First-principles data

| Formula | Space group | Functional | Refractive index at long wavelengths | Electronic permittivity | Refractive index at 589 nm | Birefringence at long wavelengths | Birefringence at 589 nm | Abbe number |
|---|---|---|---|---|---|---|---|---|
| PaCrPbO<sub>6</sub> | P312, #149 | r2SCAN shifted to the HSE06 gap | 2.21 | 4.87 | 2.28 | 0.088 | 0.109 | 20 |